{"formula": "CGe3Si2", "sg": "Cm", "xc": "HSE06", "computed band gap [eV]": 0.0}
{"formula": "Al5MnRh6(010) surface", "sg": "Cmmm", "case": "18.9 Å slab", "xc": "HSE06", "computed band gap [eV]": 0.0}
{"formula": "S5Se3Sn2V2", "sg": "Cm", "case": "freestanding sheet, 1L", "xc": "r2SCAN+D3(BJ)", "computed band gap [eV]": 0.0}
{"formula": "Al3Sc5(100) surface", "sg": "I4/mmm", "case": "4.3 Å slab", "xc": "PBEsol", "computed band gap [eV]": 0.0}